Formula, Symmetry, Theory, Result
BaCu3Ga2, Cmcm, r2SCAN, E_f -0.2 eV atom⁻¹
CaPt2Au4, I4/mmm, r2SCAN, lightness (L*) 77; a* 5; b* value 5; chroma (C*ab) 7